Computed values

## the gas-phase dissociative ionization e⁻ + Pt(CO)3(SMe2) → Pt(CO)2(SMe2) + CO⁺ + 2 e⁻
B2GP-PLYP-D3(BJ)//ωB97X-D3(BJ) results
remark: not checked against measurements
thermochemical threshold energy at 0 K: 14.80 eV

## gas-phase ion-pair formation e⁻ + CoCp(C2Me2)(CO) → CoCp(CO)⁻ + MeC≡CMe⁺ + e⁻, C2Me2: 2-butyne
r²SCAN-D4//ωB97X-D3(BJ) results
remark: not checked against measurements; the double hybrid and the other functionals disagree
thermochemical threshold energy at 0 K: 9.23 eV

## gas-phase dissociative electron attachment e⁻ + ScH(iPr)2 → ScH(iPr)⁻ + iPr
ωB97M-V//ωB97X-D3(BJ) results
remark: not checked against measurements; spin-contaminated
thermochemical threshold energy at 0 K: 2.06 eV